formula  space group  functional  result
monoclinic Cs₂Ce₂CdS₆  C2/m, #12  r2SCAN+rVV10  dNN(Ce–S) 2.72 Å; dNN(Cd–S) 2.74 Å; dNN(Cs–S) 3.47 Å
Cr2Ti2O7  C2/m  r2SCAN+U  dNN(Ti–O) 1.76 Å; dNN(Cr–O) 1.99 Å
orthorhombic TmWC₂  Pnma, #62  DFT-r2SCAN  dNN(W–C) 2.00 Å; dNN(Tm–C) 2.42 Å
monoclinic Sr₂Ag₇Al₃  P2/m, #10  DFT-r2SCAN  dNN(Ag–Al) 2.69 Å; dNN(Sr–Ag) 3.22 Å
trigonal RbMnNpBr₆  P3̄1c, #163  r2SCAN+U+rVV10  dNN(Mn–Br) 2.71 Å; dNN(Np–Br) 2.90 Å; dNN(Rb–Br) 3.36 Å
orthorhombic SrRu₂Si₂  Fddd, #70  DFT-r2SCAN  dNN(Ru–Si) 2.31 Å; dNN(Sr–Si) 3.30 Å
orthorhombic V₅MnFe₆  Cmmm, #65  DFT-r2SCAN  dNN(V–Fe) 2.49 Å; dNN(Mn–Fe) 2.56 Å
tetragonal MgRh₅In₄  P4/mmm, #123  DFT-r2SCAN  dNN(Rh–In) 2.72 Å; dNN(Mg–Rh) 2.73 Å